Relaxed structures from a DFT study of interstitial C near the interface of amorphous Al2O3 on amorphous InGaZn4O7

They can include metastable forms and reference structures, such as a clean host or a free molecule. Learned potentials proposed many of the starting structures, and made any amorphous part.

A periodic cell (Al104CGa22In22O310Zn88, charge +3, net moment 1 μB), relaxed in HSE06:
547
Lattice="11 11 0 -11 11 0 0 0 25.5228" pbc="T T T"
Zn 3.284 4.507 0.016
Al 3.624 12.342 0.015
Zn 3.552 15.397 0.036
O -2.45 7.757 0.145
Zn 0.55 12.356 0.152
O 5.505 14.893 0.157
Al -0.317 15.588 0.238
Zn 0.594 1.342 0.314
Zn 5.122 8.636 0.343
O -5.214 15.134 0.281
Zn 2.266 17.997 0.34
O -2.361 18.761 0.274
Al -0.305 4.606 0.372
Zn -0.507 7.917 0.396
Zn -5.884 8.63 0.373
Zn 2.174 7.101 0.461
Ga -4.349 11.507 0.51
Ga 6.645 11.466 0.495
O -4.006 9.736 0.556
O 6.965 9.672 0.56
Zn -0.408 18.96 0.58
In -3.433 5.812 0.658
O 3.245 8.876 0.742
O -7.762 8.878 0.778
In -3.187 16.797 0.909
O 3.004 5.678 1.438
O 6.08 7.122 1.372
O -4.986 7.198 1.408
Zn 8.613 13.263 1.446
O 2.991 16.636 1.405
Zn -2.351 13.263 1.47
O 3.972 12.856 1.665
O -6.962 12.98 1.653
O -0.532 12.554 1.808
O -0.571 1.565 1.878
O -0.113 15.465 2.016
O -3.223 3.961 2.053
O 0.903 7.632 2.089
In -3.24 8.446 2.095
O 6.862 12.336 2.092
O -4.116 12.36 2.124
O 0.883 18.62 2.123
O -0.127 4.512 2.153
In 7.759 8.474 2.156
O -3.196 14.954 2.172
In 5.722 14.192 2.257
Zn 4.523 6.509 2.406
Zn 4.462 17.528 2.38
O -2.354 6.572 2.508
In -5.237 14.147 2.527
Zn 1.361 5.729 2.619
Zn -8.594 8.949 2.638
Zn 2.422 8.946 2.631
Zn 1.352 16.696 2.553
O -2.317 17.593 2.684
O -9.269 10.756 2.842
Zn -0.226 10.895 2.816
O -1.449 9.365 2.921
Zn 10.788 10.895 2.862
O -1.446 20.375 2.95
O 1.714 10.709 2.955
Ga -7.916 12.016 2.996
Ga 3.072 11.975 3.039
Zn 0.367 13.819 3.121
Zn 0.338 2.807 3.186
O 4.882 15.88 3.293
O -6.138 15.858 3.377
In -2.059 4.832 3.629
Zn -0.481 7.731 3.557
O -7.197 7.923 3.621
O 3.823 7.909 3.61
O -4.033 9.569 3.624
O 6.955 9.588 3.649
Zn -0.482 18.728 3.624
O 2.211 2.496 3.757
O 4.411 11.021 3.841
O -6.589 11.067 3.803
O 2.204 13.472 3.767
In -2.039 15.807 3.78
Zn -4.654 11.568 3.886
Zn 6.312 11.657 3.866
O 5.563 13.55 4.353
O 1.971 16.474 4.425
O 1.944 5.498 4.478
Zn -5.684 8.898 4.461
Zn 5.288 8.954 4.474
O -5.37 13.473 4.48
Ga -2.337 9.991 4.58
Ga 8.65 10.024 4.602
In 3.454 14.87 4.631
O -0.792 3.39 4.708
O -0.726 14.404 4.679
In 3.35 3.895 4.763
Zn -5.234 5.716 4.831
O -0.717 11.15 4.782
O 10.286 11.162 4.81
O 0.926 8.385 4.876
Zn -5.264 16.721 4.923
O 0.924 19.39 4.909
O -1.026 6.297 4.991
Zn 2.616 7.352 5.091
O -1.001 17.28 5.079
Zn 2.612 18.329 5.085
O -3.407 5.027 5.277
Zn 0.952 10.305 5.367
O -3.301 11.378 5.385
O 7.677 11.429 5.358
O -3.428 16.036 5.359
Zn -10.095 10.292 5.469
O -4.651 7.37 5.564
O 6.34 7.388 5.586
O -2.053 8.598 5.733
Zn -6.728 11.493 5.702
Zn 4.266 11.498 5.723
O -2.044 19.606 5.726
In 0.359 4.838 5.758
In 0.445 15.829 5.762
Zn -1.57 1.576 5.935
Ga -2.876 6.858 5.906
Ga -2.89 17.89 5.949
Zn -1.578 12.483 5.988
O -6.355 15.62 6.142
O 4.654 15.644 6.079
O -5.924 9.751 6.183
O 5.074 9.762 6.216
O -8.571 11.243 6.223
O 2.425 11.24 6.218
In 6.455 14.224 6.188
In -4.535 14.212 6.267
In -0.27 7.914 6.621
O 1.838 3.601 6.657
O 1.851 14.59 6.692
In -0.275 18.889 6.662
O -7.74 7.739 6.854
O 3.263 7.741 6.858
Zn -4.376 10.798 6.931
Zn 6.633 10.822 6.923
O -5.619 12.44 7.047
O 5.381 12.468 7.024
Zn 1.552 1.672 7.08
Zn 1.549 12.674 7.066
O 8.195 13.461 7.149
O -2.788 13.441 7.177
Zn -5.641 8.154 7.257
Zn 5.362 8.173 7.285
O 0.572 6.152 7.43
O 0.733 9.505 7.426
Zn -8.17 9.596 7.445
Zn 2.816 9.604 7.45
O 0.722 20.508 7.444
O 0.6 17.142 7.459
O -0.277 1.487 7.597
O -0.275 12.466 7.603
O -2.228 6.93 7.716
O -2.215 17.966 7.742
Zn 4.707 5.119 8.03
Zn 4.693 16.119 7.969
Zn 2.344 6.802 8.242
O -4.732 15.035 8.25
O 6.26 15.044 8.189
Zn 2.368 17.792 8.253
O -4.245 9.602 8.44
O 6.763 9.621 8.436
Ga 1.979 3.859 8.532
O -5.393 6.754 8.542
Zn -1.292 2.864 8.556
O 5.627 6.758 8.554
Zn -6.75 12.187 8.596
Zn 4.252 12.194 8.588
Zn -1.261 13.857 8.572
Ga 1.993 14.844 8.552
Zn 0.056 10.828 8.662
Zn 0.045 21.851 8.665
Zn -3.97 13.358 8.847
Zn 7.003 13.379 8.815
Zn -3.697 5.628 8.858
O -7.149 10.309 8.94
O 3.855 10.31 8.941
O 2.576 13.127 8.917
O -8.418 13.152 8.912
Zn -3.675 16.63 8.892
Zn -0.756 5.726 8.973
Zn -0.721 16.713 8.995
O 3.119 5.139 9.137
O 3.139 16.128 9.135
In -2.657 8.514 9.165
In 8.337 8.535 9.194
O -2.211 4.473 9.344
O 0.401 4.016 9.415
O 0.417 14.998 9.445
O -2.188 15.472 9.351
O -1.482 10.131 9.701
O 9.524 10.146 9.709
O 2.337 7.77 9.847
O -5.299 12.398 9.947
O 5.699 12.405 9.943
O 2.355 18.762 9.858
Zn -5.289 10.232 10.096
Zn 5.703 10.246 10.093
O -2.405 13.042 10.095
O 8.57 13.049 10.083
O -0.555 7.146 10.265
O -9.814 10.98 10.258
O 1.182 10.966 10.264
O -0.538 18.142 10.276
O -3.459 7.085 10.417
Zn -5.47 7.279 10.404
Zn 5.541 7.285 10.416
O -3.45 18.085 10.435
In -8.142 9.621 10.704
In 2.857 9.62 10.707
Ga -2.416 11.371 10.84
Ga 8.576 11.385 10.837
In -8.845 12.7 10.988
In 2.148 12.694 10.995
Ga -2.577 3.684 11.113
Ga 1.083 7.279 11.063
Ga -2.552 14.679 11.123
Ga 1.102 18.273 11.073
Zn 3.472 5.112 11.243
Zn 3.478 16.107 11.243
O -6.232 8.847 11.25
O 4.767 8.845 11.252
O 7.206 10.346 11.341
Zn 0.411 4.402 11.386
Zn -0.2 9.981 11.419
O -3.802 10.365 11.357
Ga -5.573 13.474 11.395
Ga 5.406 13.474 11.4
O -4.374 14.896 11.354
O 6.604 14.897 11.354
Zn 0.428 15.397 11.414
Zn -0.196 21 11.422
O 3.707 14.185 11.53
O -7.271 14.191 11.56
Zn -2.016 6.955 11.737
Zn -1.993 17.951 11.742
O -1.394 4.938 11.838
O -7.517 11.326 11.828
O 3.481 11.32 11.833
O -6.054 6.148 11.948
O 4.951 6.14 11.948
O -1.382 15.941 11.852
O 1.706 5.782 12.04
O 1.202 8.814 12.062
O 1.715 16.779 12.058
O 1.206 19.824 12.052
O 0.745 2.665 12.164
O -1.204 11.418 12.199
O 9.793 11.441 12.192
O 0.738 13.652 12.178
O -1.594 8.641 12.665
O -1.588 19.645 12.664
Zn -4.535 5.3 12.777
Zn -4.516 16.305 12.771
O -2.548 2.642 12.884
O -2.529 13.633 12.876
Zn -6.27 7.849 12.984
Zn 4.727 7.842 12.983
Zn -3.252 9.576 13.029
Zn 7.755 9.575 13.021
Ga -0.811 2.001 13.138
O -5.36 12.63 13.127
O 5.633 12.626 13.131
Ga -0.803 12.974 13.142
Al -6.866 11.526 13.423
Al 4.119 11.54 13.43
O -3.006 6.226 13.616
O -2.996 17.224 13.63
Zn 0.018 8.58 13.708
Zn 0.031 19.565 13.693
Zn -1.338 5.285 13.79
Zn -1.325 16.278 13.805
O 3.003 7.535 13.879
O 3.007 18.53 13.888
Al 2 6.078 14.005
Zn -6.703 14.274 13.978
Al 2.006 17.076 14.044
Zn 1.59 2.666 14.142
O -4.667 8.302 14.127
O 6.33 8.288 14.126
Ga -3.879 13.425 14.091
Ga 7.1 13.438 14.102
Zn 4.289 14.271 14.071
O 2.717 4.439 14.21
O 0.228 6.657 14.235
Zn 1.568 13.683 14.178
O 0.226 17.659 14.247
O -6.765 9.97 14.324
O 4.22 9.979 14.333
O -7.779 12.647 14.326
O 3.198 12.664 14.314
O -4.808 15.067 14.328
O 6.161 15.073 14.339
O 2.707 15.437 14.258
O 0.21 1.25 14.418
O -0.486 3.721 14.374
O 0.202 12.242 14.441
O -0.483 14.713 14.401
O -3.804 10.622 14.605
O 7.2 10.61 14.601
O 1.239 20.622 14.843
Al -8.141 8.923 14.936
Al 2.849 8.921 14.939
O 1.232 9.624 14.872
Al -3.431 7.299 14.977
Al -3.421 18.303 14.979
Al 5.779 9.739 15.236
Al -5.209 9.726 15.259
Al -10.644 10.991 15.539
Al 0.362 11.003 15.586
O -3.204 12.881 15.734
O -1.953 7.801 15.838
O 7.768 12.881 15.751
O -1.958 18.823 15.849
O 9.7 10.422 15.936
O 4.381 5.703 15.979
O 1.844 6.017 15.993
O -1.296 10.41 15.962
Al -2.877 11.174 15.957
Al 8.114 11.178 15.956
Al -5.113 15.738 16.04
O 4.333 16.704 16.035
O 1.821 17.029 16.023
Al -0.261 3.769 16.087
Al 2.974 4.43 16.098
Al 0.185 6.696 16.053
O -6.455 14.251 16.095
Al -0.278 14.763 16.117
Al 5.87 15.777 16.059
Al 0.176 17.702 16.07
O 1.48 3.257 16.23
O 4.564 14.261 16.169
Al 2.947 15.449 16.169
O -4.174 6.365 16.252
O 1.465 14.28 16.284
O -4.069 17.328 16.305
O -5.718 11.107 16.54
O 5.308 11.158 16.542
O -0.91 5.409 16.578
O -7.809 8.436 16.587
O 3.176 8.394 16.584
O -0.943 16.415 16.57
O -4.579 8.92 16.723
O 6.328 8.876 16.69
Al -1.267 19.973 16.945
O -3.636 4.148 16.978
Al -1.287 8.949 16.959
Al -6.252 12.735 16.956
O -3.662 15.11 17.015
O 0.31 8.172 17.071
O -10.137 11.502 17.065
O 0.874 11.56 17.093
Al 4.808 12.782 17.087
O 0.325 19.195 17.072
O -1.172 2.86 17.212
O -1.178 13.84 17.245
Al 3.48 6.515 17.327
Al 3.477 17.508 17.417
Al 1.576 1.975 17.475
Al -2.502 5.393 17.504
Al 1.583 13.025 17.55
Al -3.076 13.481 17.508
Al 7.938 13.533 17.497
Al -2.553 16.404 17.458
O 7.724 10.988 17.699
O -3.278 11.08 17.715
Al -4.603 7.48 17.805
Al 6.42 7.478 17.811
Al 1.897 8.629 17.812
Al 1.926 19.687 17.801
O 3.094 4.716 17.888
Al 6.066 10.243 17.939
O -7.757 12.496 17.875
O 3.258 12.55 17.937
Al -4.931 10.295 17.988
O 3.046 15.746 17.962
O -4.932 13.273 18.066
O 6.133 13.323 18.198
O -6.006 6.593 18.449
O 5.004 6.585 18.395
O -3.247 6.611 18.576
O 2.391 7.162 18.59
O 2.4 18.247 18.64
O -1.55 9.435 18.656
O -3.228 17.616 18.651
O -1.58 20.362 18.651
O 2.192 10.014 18.809
O 1.051 2.939 18.86
O -8.809 10.044 18.861
O 8.765 12.889 19.047
O 1.055 13.963 18.951
O -1.852 15.596 19.037
Al -0.846 3.064 19.059
O -1.862 4.572 19.069
O 6.017 8.831 19.072
O -5.093 8.88 19.075
O -2.258 12.92 19.116
Al -0.844 14.084 19.084
Al 8.911 11.127 19.204
Al -2.069 11.153 19.222
Al 3.289 11.324 19.202
O 5.041 11.095 19.29
Al -7.71 11.382 19.269
Al 2.399 4.164 19.364
O -5.93 11.247 19.398
Al -5.527 13.942 19.525
Al 2.462 15.213 19.511
Al 5.705 14.132 19.682
Al 5.108 5.938 20.009
Al -1.015 8.489 20.034
O -7.242 13.965 20.028
Al -1.079 19.404 20.023
O -4.586 4.717 20.059
O 1.094 5.256 20.064
Al -2.835 5.617 20.131
Al -5.849 5.96 20.084
O 0.713 8.392 20.106
O 3.914 14.14 20.132
O -4.816 15.523 20.058
O 1.092 16.358 20.055
Al -2.735 16.652 20.108
O 10.597 11.223 20.248
O -0.316 11.258 20.243
O 0.645 19.418 20.202
Al 1.994 6.946 20.289
Al 1.999 17.998 20.341
Al 1.174 10.124 20.395
Al -9.897 10.151 20.389
O -1.69 6.99 20.457
Al 5.026 8.67 20.519
O -3.247 10.796 20.541
O 7.717 10.907 20.52
O 3.502 5.588 20.567
Al -6.001 8.684 20.575
O 3.528 16.613 20.656
O -1.589 17.851 20.708
O -8.664 11.443 20.79
O 2.453 11.391 20.758
Al 6.06 11.364 20.774
O -0.466 2.973 20.904
O 3.314 8.345 20.93
Al -4.866 11.404 20.935
O -7.73 8.38 21.002
O -0.531 14.075 20.957
O 5.844 7.149 21.14
O 5.905 13.081 21.1
O -4.946 13.212 21.057
O -5.194 7.192 21.193
Al 0.545 4.305 21.401
Al 0.46 15.465 21.401
O -1.779 20.149 21.483
O -1.451 9.166 21.634
O 5.346 9.98 21.637
Al -0.238 12.453 21.624
Al -0.257 1.384 21.667
O -5.727 10.025 21.662
Al 4.319 13.626 21.829
Al -7.155 13.752 21.824
Al -4.464 14.83 21.847
O -3.115 16.111 21.801
O 2.235 3.714 22.019
O -2.596 5.519 22.019
O 2.046 14.856 22.037
O 1.82 6.663 22.097
Al -1.979 7.275 22.181
Al -2.569 10.453 22.182
Al 8.36 10.558 22.173
O 1.802 17.693 22.159
O 1.004 10 22.338
Al -1.886 18.566 22.29
Al 3.301 5.393 22.422
O -10.191 10.199 22.407
O -6.178 15.138 22.448
Al 2.368 11.3 22.54
O -1.69 12.042 22.523
Al 3.224 16.357 22.509
Al -8.689 11.347 22.584
O 9.25 12.111 22.572
Al 2.931 8.11 22.695
O 3.981 12.145 22.738
O -7.079 12.21 22.676
Al -8.035 8.09 22.764
O 4.67 15.08 22.823
O -0.442 16.069 22.836
O 1.053 1.681 22.947
O -4.153 11.349 22.918
O 1.108 12.597 22.865
O -0.175 4.712 22.976
Al 5.912 7.252 22.983
O -3.38 7.928 22.984
O 6.84 11.347 23.004
O 4.191 6.86 23.1
Al -5.048 7.225 23.07
O -6.819 6.838 23.184
O -3.344 14.216 23.166
O -3.309 18.444 23.249
Al -2.039 4.565 23.349
O -0.568 7.462 23.264
Al -0.379 9.291 23.338
Al 5.091 10.602 23.343
Al -2.139 15.565 23.256
O -0.497 18.702 23.32
Al -5.935 10.577 23.374
O 7.544 14.377 23.424
O 3.302 9.84 23.453
O -7.771 9.903 23.471
Al 0.843 6.372 23.647
Al -3.004 12.564 23.574
Al 7.898 12.665 23.578
Al -0.324 20.453 23.588
Al 1.665 14.234 23.721
Al 0.783 17.44 23.653
Al 1.596 3.288 23.773
O 8.899 9.822 23.81
O -2.051 9.934 23.871
O 2.251 5.11 23.977
O 5.854 8.82 24.005
Al 6.018 15.229 23.997
O -5.258 8.889 24.069
O 2.219 16.113 24.09
O -4.473 5.885 24.195
O 1.961 7.862 24.208
O 1.917 18.957 24.246
O -4.767 16.742 24.337
Al -3.311 8.88 24.53
Al 7.704 8.766 24.598
O -7.869 13.85 24.664
O 3.004 13.741 24.753
O 0.318 14.165 24.94
C -5.5 15.941 24.924
O 0.305 9.524 25.044
Al 2.132 9.585 24.963
O -5.917 11.486 25.027
O -1.9 4.734 25.123
Al -8.823 9.652 25.055
O 5.053 11.387 25.06
O -1.994 15.742 25.059
O 0.503 3.195 25.21
O 0.334 20.675 25.233
O 8.049 12.414 25.286
O -2.964 12.481 25.296
O 0.369 6.157 25.418
O 2.169 11.335 25.421
O -8.755 11.429 25.448
O 0.29 17.194 25.391
Al -7.318 12.451 25.516
